Computed values

At the PBEsol level, the O_i^{×} defect in willemite-II Si3N4 (I-43d, #220) (N-rich case, periodic cell with 28 atoms) (remark: doubtful) shows a defect formation energy of 1.85 eV.
According to PBEsol, trigonal WHfCN(11-20) surface (P3m1, #156) (d_slab = 7.4 Å) has a mean NN distance of 2.099 Å, an extent of the slab's atomic coordinates along the surface normal of 6.058 Å and a minimum nearest-neighbour distance of 1.985 Å.
At the r2SCAN level, orthorhombic CdPbCs2Br5Cl (Pmmm, #47) shows an electron effective mass m* of 0.35 mₑ.
According to PBEsol, monoclinic Al11GeH36 (C2/m, #12) has a unit-cell parameter a of 10.86 Å, a lattice constant b of 11.63 Å and a unit-cell parameter c of 9.123 Å.